Calculations on He trapped at a vacancy of Si in cobalt disilicide in Fm3̄m, no. 225 (7 Si and 6 Co around the helium atom) with r2SCAN meta-GGA yield a Bader charge of He of -0.12 e and a Bader volume of He of 4.3 Å³.

With r2SCAN meta-GGA, we obtain for an added helium atom in amorphous Ti₃₅Si₂₂N₄₃ (in one cell, at the most stable site, with nearby atoms N 2.35, Ti 2.42, N 2.45, N 2.46, Si 2.57, N 2.61, Ti 3.02, Ti 3.07 Å away) (remark: a most stable site has a host atom moved to another place, and a lower one may have been missed; a learned potential made the glass) a Bader charge of He of -0.05 e, a rough partial volume of He of 1.8 Å³ and a largest displacement of a host atom (one of N) of 1.54 Å.

With r²SCAN+rVV10, we obtain for one He atom in amorphous GeSe (at one cell's lowest site, centred 2.75 Å from the nearest atom of the undisturbed glass, closest contact He to Se 2.82 Å, at rest) (remark: a learned potential made the glass) a Bader charge of He of -0.04 e, a largest displacement of an atom of the glass of 0.10 Å and a strain energy of the glass of 0.02 eV.

With r²SCAN+rVV10, we obtain for one He atom in GeSe₂ glass (at the transition state in the bottleneck of one simulation cell, centered 2.46 Å from the nearest atom of the unperturbed glass, shortest contact He···Se 2.82 Å) (remark: a learned potential made the glass) a Bader charge of He of -0.03 e, a largest displacement of an atom of the glass of 0.41 Å and a strain energy of the glass of 0.08 eV.

With r2SCAN meta-GGA, we obtain for He migration by the interstitial mechanism in NbAl3 in I4/mmm (at the highest saddle for diffusion in three dimensions, He next to 1 Nb and 2 Al) a Bader charge of He of -0.24 e and a Bader volume of He of 4.2 Å³.